Calculated properties

compound & case & functional & change in zero-point energy from the adsorbed reactant to the transition state [eV] & zero-point energy correction to the TS energy with respect to the isolated reactants [eV] & ΔE_ZPE of adsorption into the pre-reaction state [eV] & zero-point energy difference, product minus isolated reactants [eV] \\
\hline
pristine InAs(110) & etch step CH2F2(g) → CH2F (on 1 As) + F (on 1 In) (CH2F2 breaking its C-F bond), 1.57 nm² cell & r2SCAN+rVV10 & -0.06 & -0.04 & 0.02 & -0.03 \\